Simulation summary

InGaTeS (Pm, monoclinic)
functional: PET-OMAD-S+D3(BJ) (machine-learned potential)
incompressibility: 36 GPa

Mo2Al2B7C (Fmm2, orthorhombic), far pair
functional: HISS
density of states within about 0.4 eV of the Fermi energy: 0.170 states/eV per atom